First-principles data

Compound  Space group  System  Functional  Remark  Result
self-trapped holes (a peroxide at charge +2) in amorphous In-Ga-Zn oxide (In:Ga:Zn = 2:3:1)  -  in the few-Å vicinity of a VBM O atom, initially threefold coordinated (Ga 1.86 Å, Zn 1.88 Å, In 2.06 Å)  HSE06  a learned potential made the glass; not checked against measurements, and a related check on crystals missed; a single hole may be bound too weakly; one site in one model; a lower form of another sort isn't counted  U_eff -0.92 eV
gaseous FeTi2(OiPr)9Cl  -  from the P-1 polymorph, 2 formula units per primitive cell, treated with an ordered model of its disorder  rev-vdW-DF2  -  molecular dipole moment 6.16 D; mean Fe–Cl bond distance 2.201 Å; mean Ti–O bond distance 1.994 Å; mean Fe–O bond distance 2.120 Å; mean bridged Fe-Ti distance 2.985 Å; mean bridged Ti-Ti distance 3.075 Å
gaseous [ZnF2]2  -  name: zinc difluoride dimer  binary-encounter-Bethe (BEB) theory on G0W0 levels//ωB97X-D3(BJ)  not checked against measurements  total ionisation cross section σ_ion for 200 eV electrons 9.86 Å²; total ionisation cross section σ_ion for 500 eV electrons 7.15 Å²; total ionisation cross section σ_ion for 1000 eV electrons 4.79 Å²
rutile tin dioxide  P4_2/mnm  Cr_Sn, ground-state configuration in each charge state  HSE06  the supercell may bias an open shell's anisotropy; not checked against measurements  E_f(strained) − E_f(unstrained) for q = -1 at E_F = E_VBM, hydrostatic ΔV/V_0 = -1.5% -78 meV; E_f(strained) − E_f(unstrained) for q = -1 at E_F = E_VBM, hydrostatic ΔV/V_0 = +1.5% 72 meV; strain-induced shift in formation energy under -2% in-plane biaxial strain on (001), q = -1, E_F = E_VBM -96 meV; strain-induced shift in formation energy under +2% in-plane biaxial strain on (001), q = -1, E_F = E_VBM 77 meV; formation energy relative to the unstrained crystal at -1% strain under [100] uniaxial stress, charge -1, Fermi energy at the valence band edge -7 meV; formation energy relative to the unstrained crystal at +1% strain under [100] uniaxial stress, charge -1, Fermi energy at the valence band edge 11 meV